Task: estimate the r2SCAN result for one impact of a neutral 25 eV Cl atom on Si(100)-(2×1), with one F on each dimer atom (incident along the normal, aimed at a point 0.1 Å from the highest Si atom, on a line that passes 0.59 Å from F 1.5 Å above the top and 0.10 Å from Si at the top, slab at 0 K, at the moment of the greatest force on the projectile) (remark: not checked against measurements; one trajectory, not a mean).
Answer: E_pot − E_pot(slab at rest, projectile at ∞) 8.15 eV